| formula | symmetry | case | theory | remark | result |
|---|---|---|---|---|---|
| α-quartz GeO2 | P3121 | As on O's site | DD-RSH-CAM | the carriers may be the host's own; a charge may not be stable; this method missed its lab check | highest thermodynamically stable charge state 7 e |
| YAG (Y₃Al₅O₁₂) | Ia3̄d | interstitial chromium | DD-RSH-CAM | a lower state may be missing; a charge may not be stable; the carriers may be the host's own; a further charge may be stable; this method missed its lab check | highest thermodynamically stable charge state 5 e |
| antimonselite (Sb₂Se₃) | - | interstitial oxygen | hybrid DFT (HSE06) | a lower state may be missing; this method missed its lab check | highest thermodynamically stable charge state 2 e; lower limit of the stable charge states -2 e |
| B-Nb₂O₅ | C2/c | interstitial iron | r2SCAN with HSE06 band edges | a lower state may be missing; a further charge may be stable | highest thermodynamically stable charge state 5 e; lower limit of the stable charge states 0.00 e |
| Si₂CN₄ | Aea2 | tantalum atom occupying a carbon lattice site | DD-RSH-CAM | a further charge may be stable; this method missed its lab check | highest thermodynamically stable charge state 2 e |
| ordered Ga₀.₅Al₀.₅Sb | P4̄m2 | potassium atom occupying a gallium lattice site, ordered alloy | hybrid DFT (HSE06) | a further charge may be stable | highest thermodynamically stable charge state 0.00 e; lower limit of the stable charge states -2 e |
| 3R-MoS₂ | - | interstitial gold | r2SCAN+rVV10 with HSE06 band edges | a lower state may be missing; a further charge may be stable | highest thermodynamically stable charge state 1 e; lower limit of the stable charge states 0.00 e |
| luzonite Ga₀.₇₅Al₀.₂₅As | P4̄3m | interstitial ruthenium, ordered alloy | hybrid DFT (HSE06) | a lower state may be missing; this method missed its lab check | highest thermodynamically stable charge state 2 e; lower limit of the stable charge states 0.00 e |
| ordered Mg₀.₂₅Zn₀.₇₅Se | P4̄3m | interstitial chromium, ordered alloy | r2SCAN with HSE06 band edges | a lower state may be missing; a further charge may be stable | highest thermodynamically stable charge state 2 e; lower limit of the stable charge states 0.00 e |
| ordered AlSb₀.₇₅As₀.₂₅ | P4̄3m | silicon atom occupying an arsenic lattice site, ordered alloy | DD-RSH-CAM | this method missed its lab check | highest thermodynamically stable charge state 0.00 e; lower limit of the stable charge states -1 e |
| stibnite Sb₂S₃ | Pnma | gallium atom occupying an antimony lattice site, Wyckoff position 4c, coordinated by 5 S at an average distance of 2.70 Å | DD-RSH-CAM | a further charge may be stable; a charge may not be stable | highest thermodynamically stable charge state 0.00 e |
| ordered AlSb₀.₁₂₅As₀.₈₇₅ | F4̄3m | oxygen atom occupying an antimony lattice site, ordered alloy | hybrid DFT (HSE06) | this method missed its lab check | highest thermodynamically stable charge state 1 e; lower limit of the stable charge states -1 e |
| ordered Mg₀.₁₂₅Zn₀.₈₇₅Se | F4̄3m | chlorine atom occupying a selenium lattice site, ordered alloy, 16e site, 3 Zn + 1 Mg neighbours at a mean 2.47 Å | DD-RSH-CAM | this method missed its lab check | highest thermodynamically stable charge state 1 e; lower limit of the stable charge states 0.00 e |
| rhombohedral YOF | R-3m | interstitial Pt | r2SCAN with HSE06 band edges | a further charge may be stable; a lower state may be missing | highest thermodynamically stable charge state 4 e; lower limit of the stable charge states 0.00 e |
| 2H-MoTe₂ | - | fluorine atom occupying a tellurium lattice site | hybrid DFT (HSE06) | this method missed its lab check | highest thermodynamically stable charge state 1 e; lower limit of the stable charge states 0.00 e |
| ordered GeSe₀.₇₅S₀.₂₅ | P1̄ | erbium atom occupying a germanium lattice site, ordered alloy, 2i site coordinated by 1 S and 2 Se, mean distance 2.53 Å | r2SCAN+rVV10 with HSE06 band edges | a further charge may be stable; this method missed its lab check | highest thermodynamically stable charge state 1 e; lower limit of the stable charge states 0.00 e |